crystal; space group; theory; wavelength (dip in reflectance) [nm]; reflectance (dip in reflectance) [%]
RhSr₂Si; No. 38; DFT-r2SCAN; 540; 49